DFT results

hexagonal Sr4Mn3Ge3O15 (P63/m, hexagonal) | r2SCAN+U | computed Eg: 0.00 eV
Ba3ZrNb2O9 (P-3m1) | r2SCAN | computed Eg: 0.00 eV
rhombohedral Sb4Te3 (R-3m, rhombohedral) | r2SCAN+rVV10 | computed Eg: 0.00 eV
orthorhombic CsSmMnSe3 (Cmcm, orthorhombic) | r2SCAN+rVV10 (remark: 4f levels left out) | computed Eg: 2.02 eV